First-principles data

We ran r2SCAN meta-GGA on an O atom (bonded to 2 Ga and 1 Zn; 3.38 Å from the defect) at an O vacancy holding two H (charge 0; as two H on metals; the missing O was bonded to 1 In, 1 Ga and 2 Zn; nearest metals Ga at 1.8 Å, Zn at 1.8 Å, Zn at 2.5 Å, In at 2.9 Å and Zn at 3.5 Å) in non-crystalline In–Ga–Zn oxide with [In]:[Ga]:[Zn] = 1:3:6 (remark: not checked against measurements; a learned potential made the glass; includes a lasting rearrangement of the glass; with the core hole its sign may differ) and found that its O 1s binding energy shift without final-state effects, relative to the O average in the defect-free film is -0.30 eV and its O 1s binding energy shift in the initial-state approximation, relative to the same atom without the defect is -0.22 eV. When the gas-phase reaction Sb(OiPr)3 + NH3 → Sb(NH2)(OiPr)2 + iPrOH is calculated with ωB97M-V//PBE0-D3(BJ) (remark: not checked against measurements; the barrier from the reactants' complex may be much higher), the ΔH‡ (298 K), one step, relative to separated reactants is 59.3 kJ mol⁻¹, the one-step Gibbs free energy barrier at 298 K and 1 bar relative to the separated reactants is 106 kJ mol⁻¹, the one-step Gibbs free energy barrier at 500 K and 1 bar relative to the separated reactants is 138 kJ mol⁻¹ and the one-step Gibbs free energy barrier at 700 K and 1 bar relative to the separated reactants is 170 kJ mol⁻¹. When interstitial H near the interface of SiO2 on the polar faces of 4H-SiC (model 3) (5.0 Å into the 4H-SiC from interface 1, the Si face, (0001), of 4H-SiC against SiO2, bonded to 1 C + 1 Si at charge +1, bonded to 4 Si at charge -1) is calculated with HSE06 hybrid DFT (remark: one site in one model; its depth differs with its charge; this method missed its lab check), the defect effective U parameter centered on charge state 0 is -1.40 eV. We ran rev-vdW-DF2 on the elementary step Ni(CH3C(O)CC(CH3)O)* ⟶ Ni* + CH3C(O)CC(CH3)O* on Al/Ni-terminated NiAl(110) (remark: this method missed its lab check; no saddle was found on the path) and found that its activation energy along the proposed path, from the adsorbed reactant is 0.39 eV. When phosphorus incorporated substitutionally at one site in the highest atomic plane of the stepped rhodium (211) surface is calculated with rev-vdW-DF2 (remark: this method missed its lab check on pure metals), the energy change on replacing one rhodium atom with phosphorus drawn from gaseous PH3 less 3/2 H2, the removed atom going to solid rhodium is -2.63 eV and the energy change on moving the impurity to this site from an equivalent site 4.5 Å below the surface is -2.26 eV. We ran HSE06 hybrid DFT on a B-for-N substitution in InAl7N8 in Cm (an ordered alloy, on the 2a site with 4 Al neighbours at a mean 1.94 Å) and found that its full width at half maximum of the emission band at room temperature for hole capture at charge -1 is 0.57 eV. When the reaction HfI4 → HfI3* + I* at a full inhibitor layer of bis(dimethylamino)dimethylsilane (bound by SiMe2(NMe2)2 → SiC4H12N* + C2H6N*; 1.3 per nm²) on clean W(110) (1.48 nm² cell, gas at 10 Pa) is calculated with transition-state theory on r2SCAN+rVV10 (remark: not checked against measurements; from a constrained structure, not a true saddle; the inhibitors move aside, over an unknown barrier; the rate leaves out the wait in a deeper state, so may be far too fast; the top may be a constrained point on the way into the layer; with estimated vibrations), the log10 of the frequency factor for reaction of the adsorbed molecule in s⁻¹ at 250 °C is 13.3 and the log10 of the rate constant from the adsorbed state in s⁻¹ at 250 °C is 3.5. When an AbBcA BaCcB-stacked α-In2Se3 bilayer with the fourfold-coordinated sides facing outward (sites lettered from the bottom, anions in capitals) is calculated with optB86b-vdW (remark: not checked against measurements; a layer's own planes slip at some shifts, so it may keep its form only by symmetry), the potential step (top vacuum minus bottom vacuum) is 30.5 mV, the wavenumber of the rigid-layer shear mode is 12.9 cm^-1, the interlayer breathing frequency ωLB in the rigid-layer model is 21.8 cm^-1 and the avg. ESP at upper-layer atoms minus avg. ESP at lower-layer atoms is 30.8 mV.